Simulation summary

* trigonal MnLi2O2 [P-3m1], +1.5% uniaxial strain parallel to [0001]: rigid-ion Morse (force field) lowest optical phonon at the zone centre (negative if imaginary) 207.9 cm⁻¹
* LaAu [Cmcm], at 2 GPa: WC lowest optical phonon at the zone centre (negative if imaginary) 68.30 cm⁻¹
* hexagonal GaInS2 [P-6m2], (0001) plane strained biaxially by +4.5%, remaining dimensions unchanged: optB88-vdW lowest optical phonon at the zone centre (negative if imaginary) 31.77 cm⁻¹
* rhombohedral Cd4MgO5 [R3m]: SevenNet-l3i5+D3(BJ) (machine-learned potential) lowest optical phonon at the zone centre (negative if imaginary) 30.19 cm⁻¹
* tetragonal Hf2CaBaO6 [P4mm]: MACE-MPA-0 (machine-learned potential) lowest optical phonon at the zone centre (negative if imaginary) 67.84 cm⁻¹
* rutile SnO2, +2.25% shear, axes [100] and [001]: PBE lowest optical phonon at the zone centre (negative if imaginary) 108.7 cm⁻¹
* Pb3HfZr2O9 [Cmmm]: MACE-MPA-0 (machine-learned potential) lowest optical phonon at the zone centre (negative if imaginary) -124.3 cm⁻¹
* trigonal ScYBN3 [P3m1]: PET-MAD-S 1.6 (machine-learned potential) lowest optical phonon at the zone centre (negative if imaginary) -530.8 cm⁻¹
* 4H-Si [P63/mmc]: GFN1-xTB (tight binding) lowest optical phonon at the zone centre (negative if imaginary) 76.18 cm⁻¹
* trigonal YLaS3 [P3m1], +1.2% uniaxial strain parallel to [0001]: PBE lowest optical phonon at the zone centre (negative if imaginary) 77.13 cm⁻¹, mean electronic relative permittivity 6.901
* tetragonal RhCdGe3 [I4mm]: PET-OMat-S (machine-learned potential) lowest optical phonon at the zone centre (negative if imaginary) 59.31 cm⁻¹
* trigonal InAuBaAs2 [P3m1], -3% uniaxial strain parallel to [0001]: PBEsol lowest optical phonon at the zone centre (negative if imaginary) 38.65 cm⁻¹
* Sc2PBr [P4/mmm]: PET-MAD-S 1.6 (machine-learned potential) lowest optical phonon at the zone centre (negative if imaginary) 25.23 cm⁻¹
* delta-TiN, under biaxial strain of +3% in the (001) plane: r2SCAN lowest optical phonon at the zone centre (negative if imaginary) 430.1 cm⁻¹
* trigonal BaMn2SbBi [P3m1]: MACE-MPA-0 (machine-learned potential) lowest optical phonon at the zone centre (negative if imaginary) 45.53 cm⁻¹
* 4H-Ge, under biaxial strain of +1.2% in the (0001) plane: PET-OMat-S (machine-learned potential) lowest optical phonon at the zone centre (negative if imaginary) 47.12 cm⁻¹
* monoclinic MgCaCl4 [C2/m], +1% uniaxial strain parallel to [010]: PBE+D3(BJ) lowest optical phonon at the zone centre (negative if imaginary) 80.60 cm⁻¹
* trigonal MoHfCN [P3m1]: PET-OMAD-S (machine-learned potential) lowest optical phonon at the zone centre (negative if imaginary) 144.1 cm⁻¹
* monoclinic Zn4Cd4STe7 [Cm]: MACE-MPA-0+D3(BJ) (machine-learned potential) lowest optical phonon at the zone centre (negative if imaginary) 23.72 cm⁻¹
* alpha-GeTe [R3m], (10-10) plane strained biaxially by -2.4%, remaining dimensions unchanged: PBEsol lowest optical phonon at the zone centre (negative if imaginary) 58.48 cm⁻¹
* orthorhombic TiSc2SrO6 [Imm2], same cell size and shape as BaSc2TiO6: PBEsol lowest optical phonon at the zone centre (negative if imaginary) 111.9 cm⁻¹, mean electronic relative permittivity 4.842, long-wavelength refractive index (mean over directions) 2.200
* 1H-CaAlSi [P-6m2], +1.5% biaxial strain in the (0001) plane, other dimensions held: PBE lowest optical phonon at the zone centre (negative if imaginary) 106.8 cm⁻¹
* tetragonal SnHfO4 [P-42_1m]: PBEsol lowest optical phonon at the zone centre (negative if imaginary) 96.99 cm⁻¹, mean electronic relative permittivity 4.588, long-wavelength refractive index (mean over directions) 2.142, birefringence (extraordinary less ordinary index) 0.122
* trigonal ZnHgTe2 [P3m1]: PET-OMat-S (machine-learned potential) lowest optical phonon at the zone centre (negative if imaginary) 27.53 cm⁻¹
* AgNO3 [R3m]: PBE lowest optical phonon at the zone centre (negative if imaginary) -160.4 cm⁻¹, mean electronic relative permittivity 3.304, long-wavelength refractive index (mean over directions) 1.818, birefringence (extraordinary less ordinary index) -0.349 [experiment: AgNO3 (Pbca): refractive index = 1.744 (293 K)]
* trigonal InBNP [P3m1]: PBE+D3 lowest optical phonon at the zone centre (negative if imaginary) 130.4 cm⁻¹
* trigonal Pb2SSe [P3m1]: PET-OMAD-S (machine-learned potential) lowest optical phonon at the zone centre (negative if imaginary) 19.90 cm⁻¹
* rhombohedral Hf5Si4N [R-3m]: MACE-MPA-0 (machine-learned potential) lowest optical phonon at the zone centre (negative if imaginary) 57.85 cm⁻¹
* hexagonal PdPtSi [P-62m], under biaxial strain of -0.5% in the (0001) plane: PBE lowest optical phonon at the zone centre (negative if imaginary) 50.17 cm⁻¹
* orthorhombic Fe4Ba2P3Br3 [Amm2]: PET-OMat-S (machine-learned potential) lowest optical phonon at the zone centre (negative if imaginary) 19.56 cm⁻¹
* cubic Zn2Ta [Fd-3m]: PBE lowest optical phonon at the zone centre (negative if imaginary) 91.57 cm⁻¹
* monoclinic Co2GeSi [P2_1], uniaxial [001] strain of +2.4%, laterally clamped: PET-MAD-S 1.6+D3(BJ) (machine-learned potential) lowest optical phonon at the zone centre (negative if imaginary) 116.7 cm⁻¹